- wurtzite-type AlN with strontium substituted on 12.5% and hafnium on 12.5% of the cation sites, stress-free, one quasi-random Al36Sr6Hf6N48 cell: DFT-PBEsol (remark: the same calculation in r2SCAN+rVV10 missed its lab check) electromechanical coupling kt² 7.3 %
- wurtzite-type GaN with calcium substituted on 16.7% and zirconium on 16.7% of the cation sites, (0001) film at 0% biaxial strain, one quasi-random Ga32Ca8Zr8N48 cell: DFT (r2SCAN) (remark: not checked against measurements) electromechanical coupling kt² 6.3 %